When La₃Pt₂In₃ (space group P6̄2m, hexagonal) is calculated with PBEsol, the density of states within about 0.2 eV of the Fermi energy is 0.725 states/eV per atom, the VRH shear modulus G is 27.98 GPa, the polycrystalline Young's modulus (Hill) is 74.88 GPa, the single-crystal elastic constant C11 is 106.6 GPa, the single-crystal elastic constant C12 is 60.68 GPa and the single-crystal elastic constant C13 is 65.01 GPa.

We ran r2SCAN on the (001) face of BaPdGe (space group P2₁3, cubic) (d_slab = 13.5 Å) and found that its density of states within about 0.2 eV of the Fermi energy is 0.486 states/eV per atom.

When the (101̄0) face of Pd₂AuCuSn₄ (space group P3̄m1, trigonal) (d_slab = 10.7 Å) is calculated with r2SCAN, the density of states within about 0.2 eV of the Fermi energy is 0.481 states/eV per atom.

We ran TASK on the (110) face of MoAs₂ (space group C2/m, monoclinic) (d_slab = 9.1 Å) and found that its density of states within about 0.2 eV of the Fermi energy is 0.542 states/eV per atom.

We ran HSE06 on the (112̄0) face of Pd₃Ge₄ (space group R3̄m, rhombohedral) (d_slab = 3.9 Å) (remark: doubtful) and found that its density of states within about 0.2 eV of the Fermi energy is 0.331 states/eV per atom.

When the (112̄0) face of Ti₄GaGeN₂ (space group P6̄m2, hexagonal) (d_slab = 6.0 Å) is calculated with r2SCAN, the density of states within about 0.2 eV of the Fermi energy is 0.553 states/eV per atom.

When the (100) surface of CaMnSb2 (space group P4/nmm) (10.7 Å film) is calculated with HISS (remark: not the ground state), the density of states within about 0.2 eV of the Fermi energy is 0.333 states/eV per atom, the DOS spin polarization near EF is -0.95 % and the largest on-site spin moment is 4.323 μB.

When a (110) film of LaAu2 (about 8 Å thick, with Cu for the outermost Au) is calculated with PBEsol, the density of states within about 0.2 eV of the Fermi energy is 0.801 states/eV per atom.

When Nb₃Ge₂ (space group P4/mbm, tetragonal) is calculated with HSE06, the density of states within about 0.2 eV of the Fermi energy is 0.456 states/eV per atom.

We ran HSE06 on the (101̄0) face of AgCrTe₂ (space group R3̄m, rhombohedral) (d_slab = 4.5 Å) and found that its density of states within about 0.2 eV of the Fermi energy is 0.251 states/eV per atom, its DOS spin polarization near EF is 63.78 % and its largest on-site spin moment is 4.083 μB.

We ran AM05 on the (110) face of CoPt₂Pd₂ (space group I4/mmm, tetragonal) (d_slab = 5.7 Å) and found that its density of states within about 0.2 eV of the Fermi energy is 1.512 states/eV per atom, its DOS spin polarization near EF is -29.25 % and its largest on-site spin moment is 2.068 μB.

When a film with its surfaces parallel to the (010) planes of CaY₂Te₃ (approx. thickness 9 Å, Mg instead of the outermost Ca) is calculated with PBEsol, the density of states within about 0.2 eV of the Fermi energy is 0.585 states/eV per atom.

We ran LDA on the (100) face of Ir₂CoZn (space group I4̄m2, tetragonal) (d_slab = 3.7 Å) and found that its density of states within about 0.2 eV of the Fermi energy is 1.077 states/eV per atom, its DOS spin polarization near EF is 6.92 % and its largest on-site spin moment is 1.140 μB.

We ran v2-sregTM on the (001) face of In₂GaSb₃ (space group C2/m, monoclinic) (d_slab = 16.8 Å) and found that its density of states within about 0.2 eV of the Fermi energy is 0.470 states/eV per atom.

When a film with its surfaces parallel to the (100) planes of Zr₂Co₂Sn (thickness ≈ 11 Å, indices referred to the ordered cell, Mn substituted for the outermost Co) is calculated with HSE06, the density of states within about 0.2 eV of the Fermi energy is 0.390 states/eV per atom, the DOS spin polarization near EF is 38.31 % and the largest on-site spin moment is 4.315 μB.

We ran HSE06 on the (112̄0) face of Ni₂CuAl₂ (space group P3m1, trigonal) (d_slab = 5.9 Å) and found that its density of states within about 0.2 eV of the Fermi energy is 0.398 states/eV per atom.

When a film with its surfaces parallel to the (100) planes of ScCoC₂ (approx. thickness 12 Å, Fe instead of the outermost Co) is calculated with r2SCAN (remark: doubtful), the density of states within about 0.2 eV of the Fermi energy is 0.300 states/eV per atom, the DOS spin polarization near EF is -18.29 % and the largest on-site spin moment is 2.587 μB.

When MnFe₅Co₂ (space group Cmm2, orthorhombic) is calculated with HSE06, the density of states within about 0.2 eV of the Fermi energy is 0.372 states/eV per atom, the DOS spin polarization near EF is -43.77 % and the largest on-site spin moment is 3.508 μB.

When the (110) face of Fe₅Pt₄Pd (space group P2/m, monoclinic) (d_slab = 4.6 Å) is calculated with HSE06, the density of states within about 0.2 eV of the Fermi energy is 0.317 states/eV per atom, the DOS spin polarization near EF is -26.38 % and the largest on-site spin moment is 3.502 μB.

We ran HSE06 on the (100) face of CoNi₃Al₃ (space group Imm2, orthorhombic) (d_slab = 5.3 Å) and found that its density of states within about 0.2 eV of the Fermi energy is 0.272 states/eV per atom, its DOS spin polarization near EF is 4.38 % and its largest on-site spin moment is 1.982 μB.

When Ir₃Co₄ (space group R3̄m, rhombohedral) is calculated with r2SCAN, the density of states within about 0.2 eV of the Fermi energy is 1.017 states/eV per atom, the DOS spin polarization near EF is -43.67 % and the largest on-site spin moment is 2.077 μB.

We ran r2SCAN on the (110) face of WMoPt₄ (space group P4/mmm, tetragonal) (d_slab = 3.9 Å) and found that its density of states within about 0.2 eV of the Fermi energy is 1.049 states/eV per atom.

We ran r²SCAN+rVV10 on TiTa (space group P4/nmm, tetragonal) and found that its density of states within about 0.2 eV of the Fermi energy is 1.731 states/eV per atom and its mean Fermi velocity ⟨vF⟩ is 3.411 10⁵ m/s.

When the (100) face of HgSn₃SbAs (space group P2₁/m, monoclinic) (d_slab = 8.7 Å) is calculated with PBEsol+D3(BJ), the density of states within about 0.2 eV of the Fermi energy is 0.359 states/eV per atom.